r2SCAN+rVV10 run on HgIBr (Cmc2₁, no. 36) finished: volume = 36 Å³ per atom
r2SCAN+rVV10 run on MnNi3Sb2 (R-3m) finished: formation energy = -0.2 eV per atom
r2SCAN with spin-orbit coupling run on CsSnAs (P6₃mc, no. 186) finished: spin splitting at the valence edge in r2SCAN = 81 meV, Rashba coefficient of the valence edge in r2SCAN = 0.81 eV Å, share of the valence edge's spins on one axis in r2SCAN = 50 %, overall share of the valence edge's spins on one axis in r2SCAN = 50 %, spin splitting at the conduction edge in r2SCAN = 33 meV
r²SCAN run on Pd₂MnGe (P6₃/mmc, no. 194) finished: net magnetic moment = 0.0 μB per atom [measured: Pd2MnGe (Fm-3m): saturation moment per atom 0.8 μB]
r²SCAN run on Sc₅Ni₃C₆ (Pmm2, no. 25) finished: largest atomic moment = 0.22 μB, magnetisation = 0.00 T, size of the spin polarisation at Fermi level = 0.0 %, lead of parallel spins over the best other order = 0.0 meV per magnetic atom
r2SCAN+rVV10 run on Cu₂TcI₆ (R-3, no. 148) finished: largest atomic moment = 2.18 μB, magnetisation = 0.00 T, lead of parallel spins over the best other order = -24 meV per magnetic atom
PBEsol+DMFT at 600 K with U = 6 eV, paramagnetic run on MnNbCl6 (P312), u: 6.0, double counting: following, kelvin: 600 finished: paramagnet's gap by DMFT = 0.4 eV, paramagnet's largest lasting local moment along one axis by DMFT = 4.8 μB, largest instantaneous local moment along one axis by DMFT = 4.85 μB
r2SCANh run on NaSbTe₂ (R-3m, no. 166) finished: net magnetic moment = 0.0 μB per atom